Calculated properties

crystal & symmetry & method & result & experiment \\
\hline
K2PrI5 & Pnma & r2SCAN+rVV10 & electron effective mass along [100] 1.5 m_0; electron effective mass along b 2.6 m_0; electron effective mass along c 4.0 m_0 & - \\
tungsten trioxide (WO$_{3}$) & Pm & r²SCAN & electron effective mass along b 2.8 m_0; m$_{e}$* at 2° from [101] 3.7 m_0; electron effective mass along [10$\bar{1}$] 39 m_0 & WO3 (P21/c): electron mass 0.9 m_e (298 K, approximate value) \\